Cs$_2$AgAsCl$_6$ (space group P4/mmm, No. 123), using the Cs$_2$AgSbCl$_6$ cell parameters / DFT-PBEsol / density of states within about 0.2 eV of the Fermi energy 0.150 states/eV per atom